DFT results

monoclinic (P21/c) Hf0.5Zr0.5O2 with Eu on 12.5% of the cation sites and compensating vacancies on 3.12% of the O sites, stress-free, one quasi-random Hf14Zr14Eu4O62 cell by r²SCAN+rVV10 → average effective coordination number of Eu 6.7, d_mean(Eu), bond length 2.321 Å, average effective coordination number of Hf 6.5, d_mean(Hf), bond length 2.120 Å, average effective coordination number of Zr 6.5, d_mean(Zr), bond length 2.138 Å